First-principles data

r2SCAN run on hexagonal Mn5Si3 in P63/mcm finished: cell length c = 4.825 Å; vs measured: a = 6.898, c = 4.802 Å (hexagonal D8_8)